Calculated properties

crystal	symmetry	functional	elastic constant C33 [GPa]	elastic constant C44 [GPa]	Drude plasma energy (mean over directions) [eV]	Drude plasma energy (in the basal plane) [eV]	resistivity times mean free path, ρλ (mean over directions) [10⁻¹⁶ Ω m²]	resistivity times mean free path, ρλ (in the basal plane) [10⁻¹⁶ Ω m²]
CaPtN	P4$_2$/mmc, tetragonal	GGA-PBEsol	119.3	34.25	4.856	5.903	14.63	9.964